| Compound | Space group | Theory | ΔH<sub>f</sub> [eV/atom] |
|---|---|---|---|
| CoMn | Pm-3m | RPBE | -0.02 |